DFT results

rSCAN predicts that L12 Pd<sub>3</sub>La [Pm-3m, No. 221] (remark: doubtful: it includes the strain energy of another functional's geometry) has an E<sub>form</sub> of -0.83 eV atom⁻¹.